Calculated properties

Compound, Symmetry, Theory, "Electrons per atom (filled shells, B 2p)", "Band centre from the valence band top (filled shells, B 2p) [eV]", "Electrons per atom (filled shells, O 2p)", "Band centre from the valence band top (filled shells, O 2p) [eV]", "Electrons per atom (filled shells, S 3p)", "Band centre from the valence band top (filled shells, S 3p) [eV]"
Mg4B6O12S, I-43m, r2SCAN, 1.1, -5.60, 5.1, -2.98, 5.5, -0.46